Simulation summary

F at an interstitial site (F$_{i}$) in Re (space group No. 194) (p(F$_{2}$) = 1 bar, compound formation neglected) was studied in DFT (r2SCAN) (remark: not checked against measurements), where its log₁₀ solubility of F (F/host atomic ratio) at 100 °C equals -28.7, its log₁₀ solubility of F (F/host atomic ratio) at 400 °C equals -17.9 and its log₁₀ solubility of F (F/host atomic ratio) at 800 °C equals -12.9.